Simulation summary

With DFT (r2SCAN), we obtain for tetragonal Co3Mn4 (I4/mmm) a bulk modulus of 162 GPa.
With DFT (r2SCAN), we obtain for rhombohedral Fe8MnNb3 (R3m) a bulk modulus of 171 GPa.
With DFT (r2SCAN), we obtain for orthorhombic As4GeZn2 (Pnma) a bulk modulus of 59 GPa.
Calculations on monoclinic HoK3O8P2 (P21/m) with DFT (r2SCAN) yield a bulk modulus of 62 GPa.
Calculations on tetragonal Ba24CGe7O40 (I-4m2) with DFT (r2SCAN) yield a bulk modulus of 79 GPa.
With DFT (r2SCAN), we obtain for orthorhombic Ir2MgPr2 (Immm) a bulk modulus of 89 GPa.
Calculations on orthorhombic CsTe3YZn (Cmcm) with r²SCAN+rVV10 yield a bulk modulus of 23 GPa.
Calculations on trigonal O9Ti2V4 (P-3c1) with r²SCAN+U+rVV10 yield a bulk modulus of 215 GPa.